## BiSbI6, sheet, +1% uniaxial strain along a shortest lattice vector
PBE results
E_vac − E_VBM: 6.4 eV

## AgP2BiSe6, free-standing 2D crystal
PW91 results
remark: doubtful
E_vac − E_VBM: 5.8 eV

## ZrPtS2Se2, sheet, +1.5% biaxial strain in its plane
PBEsol results
remark: doubtful
E_vac − E_VBM: 5.5 eV

## tin monoxide, free-standing 2D crystal, uniaxial strain εxx = +3%, x ∥ shortest lattice vector
r2SCAN results
E_vac − E_VBM: 5.7 eV

## ordered W0.5Mo0.5O2, free-standing 2D crystal
PBEsol results
E_vac − E_VBM: 6.5 eV

## Bi3SbSe6, free-standing 2D crystal
HSE06 results
remark: doubtful
E_vac − E_VBM: 6.1 eV

## InSbTe3, free-standing 2D crystal, isotropic in-plane strain of -1%
PBEsol results
remark: doubtful
E_vac − E_VBM: 4.7 eV

## InScSe3, sheet
HSEsol results
remark: doubtful
E_vac − E_VBM: 6.5 eV

## GeBi2Te4, free-standing 2D crystal
PBEsol results
E_vac − E_VBM: 5.2 eV

## GeBi2STe3, free-standing 2D crystal, uniaxial strain εyy = +3%, y in-plane and ⊥ shortest lattice vector
LAK results
remark: doubtful: the k-points may have missed a band edge, or a crossing of bands
E_vac − E_VBM: 5.4 eV

## LaYGeI2, free-standing 2D crystal, isotropic in-plane strain of -1.5%
PW91+SOC results
remark: doubtful
E_vac − E_VBM: 4.7 eV

## WSe2, sheet, on the lattice of WS2
PBEsol results
E_vac − E_VBM: 5.0 eV

## SnSSe, free-standing 2D crystal, isotropic in-plane strain of +2.4%
PBEsol results
remark: doubtful
E_vac − E_VBM: 6.3 eV

## Hf3S5Se, free-standing 2D crystal
HSE06 results
E_vac − E_VBM: 6.7 eV

## ordered InTe0.5Se0.5, free-standing 2D crystal, isotropic in-plane strain of -2%
HSE06@PBE results
remark: doubtful
E_vac − E_VBM: 5.6 eV

## GeSb2Se4, free-standing 2D crystal
PBEsol results
remark: doubtful
E_vac − E_VBM: 4.8 eV

## CoPS4, sheet
rSCAN results
E_vac − E_VBM: 6.1 eV

## Hf4SnSe10, free-standing 2D crystal
r2SCAN results
E_vac − E_VBM: 5.9 eV

## Ge2Bi3SbTe8, free-standing 2D crystal, isotropic in-plane strain of +1.5%
r2SCAN results
remark: doubtful
E_vac − E_VBM: 5.3 eV

## MnSb2F12, sheet
HSE03 results
E_vac − E_VBM: 9.8 eV

## ordered InSe0.75S0.25, free-standing 2D crystal
PW91 results
remark: doubtful
E_vac − E_VBM: 6.0 eV

## CaH4HgO4, free-standing 2D crystal
r2SCAN results
E_vac − E_VBM: 4.6 eV

## GeSe, sheet
HSE06@PBE results
E_vac − E_VBM: 4.8 eV

## Bi3SbTe6, sheet, -1.2% biaxial strain in its plane
HSE06 results
remark: doubtful: the step to a band edge, which was taken from another method's bands, may not hold here
E_vac − E_VBM: 5.4 eV

## cadmium fluoride, free-standing 2D crystal, isotropic in-plane strain of +3%
HSE06 results
E_vac − E_VBM: 10.1 eV

## SnSiS2Se2, free-standing 2D crystal
HSE06@PBE results
remark: doubtful
E_vac − E_VBM: 6.6 eV

## BiSbSe3, free-standing 2D crystal
rSCAN results
remark: doubtful
E_vac − E_VBM: 6.0 eV

## W2MoO6, free-standing 2D crystal
PBEsol results
E_vac − E_VBM: 6.4 eV

## hafnium diselenide, free-standing 2D crystal, cell parameters taken from TiSe2
r2SCAN+rVV10 results
E_vac − E_VBM: 5.3 eV

## HfSSe, free-standing 2D crystal, uniaxial Δa/a0 = +3.2% at fixed transverse dimensions, with a the shortest lattice vector
PBEsol results
remark: doubtful
E_vac − E_VBM: 5.7 eV

## WSSe, sheet, +0.8% biaxial strain in its plane
PBEsol results
remark: doubtful
E_vac − E_VBM: 5.3 eV

## Al2NCl, free-standing 2D crystal
HSE06+D3(BJ) results
E_vac − E_VBM: 6.0 eV